DFT results

| Crystal | Symmetry | Functional | ΔEf [eV per atom] |
|---|---|---|---|
| Pt3PbP | P4mm, No. 99 | r²SCAN | -0.42 |